First-principles data

## tetragonal Sc4TiCd5 (space group P4/mmm), under biaxial strain of +1% in the (110) plane, other dimensions fixed
HSE06 hybrid DFT results
density of states within about 0.2 eV of the Fermi energy: 0.538 states/eV per atom
spin polarization near the Fermi level: -5.03 %
largest single-site spin moment (m_max): 1.195 μB

## monoclinic C3H9ClSi (space group P2_1/m), at 1.5 GPa
rVV10 results
theoretical E_g: 5.91 eV

## tetragonal U2Pt2Sn (space group P4/mbm)
r2SCAN meta-GGA results
net spin moment: 0.97 Bohr magnetons per atom

## tetragonal ordered Mg0.5Zn0.5Ag (space group P4/mmm), lattice fixed to that of MgAg2Sn
WC results
remark: doubtful
mean carrier speed at the Fermi energy: 11.54 10⁵ m/s